DFT results

r²SCAN+rVV10 predicts that Nb₃Al₂Mo₃ (No. 71) has a calculated bandgap energy of 0.00 eV.
SOGGA predicts that ordered In₀.₂₅Ga₀.₇₅P₀.₇₅Sb₀.₂₅ (No. 156) has a bulk modulus K of 69 GPa.
HSE06 hybrid DFT gives Al₄SiO₈ (No. 12) (-1.2% equibiaxial strain in (001)) a d_max from Si to its first coordination shell of 1.838 Å and an ε_zz (z normal to the (001) plane) of 0.723 %.
r2SCAN meta-GGA predicts that TaNb5Mo6 (Immm) (+3% biaxial strain in the (100) plane) has a d_max from Ta to its first coordination shell of 2.872 Å and an ε_zz (z normal to the (100) plane) of -3.080 %.